Calculated properties

[r²SCAN] Ni substituting for Co at the Σ5 (310)[001] symmetric tilt grain boundary in fluorite CoSi2, substituting on the most compressed Co site, one solute atom per 0.89 nm² (remark: not checked against measurements): segregation energy from substitutional solution in the CoSi2 bulk (negative when the solute is bound) = 0.19 eV